First-principles data

optB88-vdW run on ZrNbC2 [R-3m], +1.5% uniaxial strain along [0001], other dimensions held (remark: doubtful: it includes the strain energy of another functional's geometry) finished: strain energy = 1.570 meV per atom
DFT (PBEsol) run on rhombohedral Sb, -1.5% equibiaxial strain in (10-10) finished: strain energy = 2.738 meV per atom, mean in-plane normal stress in the tension-positive convention = -1.052 GPa
AM05 run on ordered Al0.75In0.25P [#38], uniaxial [100] strain of +2.25% finished: strain energy = 3.920 meV per atom, uniaxial stress σ (positive in tension) = 2.480 GPa
PET-OMat-S (machine-learned potential) run on PtPdSi2 [#11], uniaxial [100] strain of -0.5% finished: strain energy = 0.186 meV per atom, uniaxial stress σ (positive in tension) = -0.795 GPa
PET-OMat-S+D3(BJ) (machine-learned potential) run on WMoSe4 [P-6m2], -0.75% biaxial strain in the (0001) plane finished: strain energy = 1.516 meV per atom, mean in-plane normal stress in the tension-positive convention = -1.654 GPa
PET-OMat-S (machine-learned potential) run on ScInGaN3 [#44], -2.4% equibiaxial strain in (001) finished: strain energy = 8.857 meV per atom, mean in-plane normal stress in the tension-positive convention = -4.386 GPa
PET-OMAD-S (machine-learned potential) run on beta-V2N, uniaxial [11-20] strain of +1% finished: strain energy = 0.927 meV per atom, uniaxial stress σ (positive in tension) = 3.028 GPa
PET-MAD-S 1.6+D3(BJ) (machine-learned potential) run on HfPtS4 [#10], -1.5% equibiaxial strain in (100) finished: strain energy = 3.862 meV per atom, mean in-plane normal stress in the tension-positive convention = -2.012 GPa